Simulation summary

GaAl7N8 [Cm], Y on Al's site, an ordered alloy, on the 2a site with 4 N neighbours at a mean 1.90 Å by r2SCAN with HSE06 band edges + a polaron self-interaction correction (remark: such peaks were too low in GaN) => luminescence band maximum for radiative capture of an electron by the defect with charge +1 4.19 eV
oxygen vacancy point defect in non-crystalline Ga2O3, N = 180 atoms, sample 6, EF − E_CBM = 0, with respect to ½O2 by HSE06 (relaxed in HSE06) (remark: a learned potential made the glass; not checked against measurements; corrected for the glass's own relaxation) => min. E_f over sites (charge state +2) 3.58 eV
polar orthorhombic (Pca21) Hf0.5Zr0.5O2 with Al on 12.5% of the cation sites and Ta on 12.5% of the cation sites, stress-free, one quasi-random Hf12Zr12Al4Ta4O64 cell, uniform polarization reversal with the polar and spacer layers swapping roles by LDA (remark: not checked against measurements) => energy of the polarization-reversed state with respect to the starting state, for a fixed dopant arrangement 10.7 meV per formula unit, ½ΔP on switching, c-axis component 46.2 μC/cm2
amorphous TiO2 with 4.1 OH/nm², reaction O-[C6H11]* + MoO2Cl2 → O-MoOCl2(O[C6H11])* at a full inhibitor layer of 3-hexyne (bound by hexyne + H* → C6H11*; 2.7 per nm²), less one molecule per cell,, 1.46 nm² supercell by r2SCAN+rVV10 (remark: one patch of a glass that a learned potential made) => q_Bader of the reacting C atom at the transition state 0.60 e, q_Bader of the reacting Mo atom at the transition state 2.35 e
Al3Pt2 [No. 164], 0.2 atomic percent excess platinum by PBEsol + dilute-defect thermodynamics (remark: the same calculation in r2SCAN missed its lab check on diffusion in compounds) => Q_eff (Al vacancy, ∥ c, 300 °C), formation plus migration 2.18 eV, c-axis effective activation energy for diffusion mediated by Al interstitials at 300 °C, E_f + Em 2.62 eV
gas-phase reaction Hf(SiH3)Cl3 → HfCl3 + SiH3 by a collision-limit estimate on PBE0-D3(BJ) (remark: not checked against measurements) => upper-limit estimate of log10(k∞ / s⁻¹) at T = 200 °C -9.7, upper-limit estimate of log10(k∞ / s⁻¹) at T = 300 °C -4.9, upper-limit estimate of log10(k∞ / s⁻¹) at T = 400 °C -1.5
wurtzite GaN with Zn on 8.33% of the cation sites and Zr on 8.33% of the cation sites, (0001) film at 0% biaxial strain, one quasi-random Ga40Zn4Zr4N48 cell by r2SCAN+rVV10 (remark: not checked against measurements) => static dielectric constant in the c-plane, strain-clamped 10.41, ε33^S (static) 12.95
clean NiSi(010) slab (Miller indices referred to the Pnma cell with b shortest), O atom (bonded to Mo, and to Si of the surface) of intact adsorbed MoOCl4, surface concentration Γ = 0.89 nm⁻² by RPBE ΔSCF on r2SCAN+rVV10 geometries (remark: its lab check passed, but had no case like this; the thin slab distorts; the surface is metastable, as it has a lower form; at best metastable, as a reacted form is lower) => Fermi-referenced O 1s XPS binding energy calibrated to a single measured peak 530.55 eV
gaseous ZnMe(NHtBu), name: (tert-butylamido)(methyl)zinc by ωB97X-D3(BJ) => Hirshfeld partial charge on zinc 0.48 e, sum of Hirshfeld atomic charges over the CH3 ligand -0.22 e, Hirshfeld charge on the tert-butylamido ligand -0.26 e
m-ZrO2(010) surface (P21/c phase), with water at a chemical potential of -1.0 eV from a free molecule's energy at 0 K, lowest termination found by r2SCAN+rVV10 (remark: this method missed its lab check) => surface energy 1.05 J/m²
a-In–Ga–Zn–O with cation ratio In:Ga:Zn = 3:2:1, O atom (bonded to 1 In, 1 Ga and 1 Zn; to 2 In, 1 Ga and 1 Zn without the defect; 2.34 Å from the defect) at an O vacancy holding one H (charge +1; as H on metal; the missing O was bonded to 3 In and 1 Ga; nearest metals Ga at 2.1 Å, In at 2.2 Å, In at 2.3 Å, In at 2.6 Å and Zn at 3.6 Å) by LAK on r2SCAN geometries (remark: such values missed their lab check; a learned potential made the glass) => ¹⁷O quadrupolar coupling constant C_Q 5.33 MHz
polar orthorhombic (Pca21) HfO2 with Al on 6.25% of the cation sites and compensating vacancies on 1.56% of the O sites, (001) film at 0% biaxial strain, one quasi-random Hf30Al2O63 cell, single domain, axis 1 the long one and 3 along the polarization as counted from fluorite by r2SCAN (remark: not checked against measurements) => C44 77 GPa, C55 62 GPa, C66 102 GPa
a-In–Ga–Zn–O with cation ratio In:Ga:Zn = 1:3:2, O atom (bonded to 1 Ga and 2 Zn; 3.18 Å from the defect) at an O vacancy holding one H (charge -1; as H on metal; the missing O was bonded to 3 Ga; nearest metals Ga at 1.4 Å, In at 2.1 Å, Zn at 2.4 Å, Ga at 3.3 Å and Ga at 3.4 Å) by r2SCAN (remark: not checked against measurements; a learned potential made the glass; metals trap two of the electrons, and in HSE06 such forms are almost never as stable as charge +1; without the cell's charged background, about 0.2 eV higher per unit of positive charge; with the core hole its sign may differ) => initial-state O 1s core-level binding energy shift relative to the O average in the defect-free film -0.09 eV, O 1s binding energy shift in the initial-state approximation, relative to the same atom without the defect 0.14 eV
Ru at the coincidence interface of Mo(110) with Al-terminated α-Al2O3(0001), one solute atom per 0.77 nm², matched at 11:4 surface cells, rotated by 7.1°, Al2O3 strained by 2.4% and -3.9% by r2SCAN (remark: not checked against measurements; an idealized interface, with no sites tried inside the Al2O3; the cell's two interfaces act on each other across the thin layer) => segregation energy at the most stable site, relative to a substitutional site in bulk Mo (negative = favorable segregation) -0.86 eV
reaction dmpd* + O* → CH3C(CH)CHC(CH2)CH3* + OH* on Ru(0001), dmpd: 2,4-dimethylpentadienyl by rev-vdW-DF2 (remark: this method missed its lab check) => barrier height from the separately adsorbed reactants 1.46 eV
Hf–ligand bond cleavage in Hf(N(CH3)2)2* yielding Hf(N(CH3)2)* and N(CH3)2* on the Hf/N-terminated HfN(100) slab by r2SCAN+rVV10//rev-vdW-DF2 (remark: the same calculation in rev-vdW-DF2 missed its lab check; the program warned about an electronic state) => forward activation barrier from the adsorbed reactant 1.59 eV